DFT results

- cubic In<sub>2</sub>O<sub>3</sub>, Hg<sub>In</sub> center, charge 0, spin 1/2, on the In site with 6 O at a mean 2.19 Å, about C2 symmetry, nucleus: In with 6 O at 2.14 to 2.23 Å, 4.35 Å from the atom with the most spin, mean of 2 alike: r2SCAN on HSE06 geometries ¹¹⁵In nuclear quadrupole coupling constant -131 MHz, N↑ − N↓ in the atom's Voronoi cell -0.002 electrons